Computed values

| crystal | symmetry | expt. | method | result |
|---|---|---|---|---|
| Al6 Si5 | R-3c | - | PBEsol | formation energy 0.12 eV atom⁻¹ |
| CaPdCuGa | R3m | - | WC | density of states within about 0.2 eV of the Fermi energy 0.453 states/eV per atom; mean magnitude of the group velocity on the Fermi surface 7.453 10⁵ m/s |
| Co4 Pd1 Pt1 | F-43m | - | PBEsol | density of states within about 0.4 eV of the Fermi energy 1.333 states/eV per atom; spin polarisation in the vicinity of the Fermi level -78.51 %; VRH shear modulus G 83.09 GPa; isotropic Young's modulus in the Voigt–Reuss–Hill (VRH) scheme 222.5 GPa; elastic tensor component C11 318.4 GPa; elastic tensor component C12 185.4 GPa |
| pyrophanite (MnTiO3) | R-3 | ordered moment 4.55 μB (I, for Mn, neutron diffraction) | SCAN | largest local spin magnetic moment μ_spin 4.442 μ_B |